DFT results

Ga2O3 in the amorphous state, Ga atom (bonded to 5 O; to 4 O without the defect; 2.48 Å from the defect) at interstitial H (charge -1; as a hydroxyl; nearest metals Ga at 2.0 Å, Ga at 2.5 Å, Ga at 2.5 Å, Ga at 3.1 Å and Ga at 3.7 Å) by HSE06 on r2SCAN geometries (remark: such values missed their lab check; a learned potential made the glass; metals trap two of the electrons, and in HSE06 such forms are almost never as stable as charge +1) → ⁷¹Ga C_Q 21.1 MHz
amorphous InGaZnO4 of low density (5.24 g/cm³), Ga atom (bonded to 4 O; 3.67 Å from the defect) at interstitial H (charge +1; as a hydroxyl; nearest metals Ga at 2.4 Å, Zn at 2.4 Å, In at 3.1 Å, Ga at 3.3 Å and Ga at 3.3 Å) by LAK on r2SCAN geometries (remark: such values missed their lab check; a learned potential made the glass; the sign means little, as η is near 1) → ⁷¹Ga C_Q -12.1 MHz
amorphous Ga-Zn oxide (Ga:Zn = 5:1), Ga atom (bonded to 4 O; 3.51 Å from the defect) at an O vacancy holding one H (charge +1; as H on metal; the missing O was bonded to 2 Ga and 2 Zn; nearest metals Ga at 1.9 Å, Zn at 2.0 Å, Zn at 2.3 Å, Ga at 2.4 Å and Ga at 3.2 Å) by DFT-r2SCAN (remark: such values missed their lab check; a learned potential made the glass) → ⁷¹Ga C_Q 15.0 MHz, electric field gradient asymmetry parameter 0.39
amorphous In-Ga-Zn oxide (In:Ga:Zn = 2:1:1), Ga atom (bonded to 4 O; 2.72 Å from the defect) at an O vacancy holding one H (charge -1; as H on metal; the missing O was bonded to 1 In and 2 Ga; nearest metals Ga at 1.9 Å, In at 2.0 Å, Ga at 2.7 Å, Zn at 3.1 Å and Zn at 3.3 Å) by LAK on r2SCAN geometries (remark: such values missed their lab check; a learned potential made the glass; it may ionize in a larger cell; metals trap two of the electrons, and in HSE06 such forms are almost never as stable as charge +1) → ⁷¹Ga C_Q -19.6 MHz